HSE06+D3 gives Bi₄Se₃S₅ in Cm, no. 8 an atomic volume of 25.7 Å3/atom. DFT (PBEsol) predicts that Mn₂NiAl₃ in P4/mmm, no. 123 has a net magnetic moment μ of 0.70 μB/atom. DFT (r2SCAN) gives a neutral interstitial H atom (Hᵢ) in Sr₂Mg₅Si₃ in P4mm, no. 99 (calculated in a cell of 30 atoms) a DOS within ~0.4 eV of E_F of 0.229 states/eV per atom. DFT (r2SCAN) predicts that In on the Fe site (In(Fe)) in D019 Fe₃Sn (1-in-18 replacement) has a substitution energy of 1.28 eV.